DFT results

| Compound | System | Functional | Remark | Result |
|---|---|---|---|---|
| interstitial C at the metastable form of the coincidence interface of tetragonal MoSi2(110) with O-terminated α-quartz SiO2(0001) | one solute atom per 1.59 nm², matched at 9:7 surface cells, rotated by 19°, SiO2 strained by 4.4% and 4% | DFT-r2SCAN | this method missed its lab check; an idealized interface, with no sites tried inside the SiO2; the partner has distorted; the clean interface may be only metastable; may not be fully relaxed; the host has moments that may be an artifact; the conductor would break within itself first; the fracture surfaces are metastable; the bare oxygen-rich face may have a lower form | Rice-Wang change in the work of separation per solute atom (negative if embrittling) (solute on the MoSi2 fracture surface) 0.61 eV; change in the work of separation per area (solute on the MoSi2 fracture surface) 0.06 J/m² |
| Cl occupying a Sc site at the coincidence-site-lattice Σ3 (112)[1-10] symmetric tilt boundary in L1_2 Al3Sc | one solute atom per 1.64 nm² | DFT-r2SCAN | not checked against measurements; the host has moments that may be an artifact; the cut leaves faces that lie above the crystal's plain ones | Rice-Wang change in the work of separation per solute atom (negative if embrittling) (solute at its most stable site on either fracture surface) -2.73 eV; change in the work of separation per area (solute at its most stable site on either fracture surface) -0.27 J/m²; free-surface segregation energy from a substitutional site in bulk Al3Sc (negative if bound) (solute at its most stable site on either fracture surface) -4.72 eV |